Task: estimate the LDA result for cubic V₃As (Pm-3n) (using the V₃P cell parameters) (remark: doubtful: the average over energy may be far from the value at the Fermi level itself, and can even change the other way).
Answer: average DOS within approximately ±0.2 eV of the Fermi level 0.617 states/eV per atom